Simulation summary

- bare (001) face of GaAs with the β-type centered (4×4) reconstruction, neutral Sn atom on Ga's site, cell cross-section 1.28 nm² parallel to the surface: r2SCAN+rVV10 mean Sn–host bond distance with Sn in the 3rd atomic layer 2.60 Å, mean length of the Sn atom's bonds to the host (in the fifth atomic layer) 2.60 Å, mean length of the Sn atom's bonds to the host (in the seventh atomic layer) 2.60 Å, mean length of the Sn atom's bonds to the host (in the ninth atomic layer) 2.60 Å
- clean Si(001)-(2×1) surface, reaction Sn (adatom) + Si (top layer) → Sn (top layer) + Si (adatom) (incorporation of an adatom), cell cross-section 2.36 nm² parallel to the surface: r2SCAN+rVV10 mean Sn–host bond length (Sn as an adatom) 2.71 Å, average distance from the top-layer Sn atom to its bonded host neighbors 2.69 Å
- H-capped 4H-SiC(000-1), neutral Sn atom on Si's site, calculated in a cell of 0.98 square nanometers: r2SCAN+rVV10 mean length of the Sn atom's bonds to the host (in the second atomic layer) 2.72 Å, mean length of the Sn atom's bonds to the host (in the fourth atomic layer) 2.09 Å, mean length of the Sn atom's bonds to the host (in the sixth atomic layer) 2.09 Å
- clean Ge(001)-2×1, neutral Sn atom on Ge's site, 1.28 nm² cell: r2SCAN+rVV10 mean length of the Sn atom's bonds to the host (in the ninth atomic layer) 2.58 Å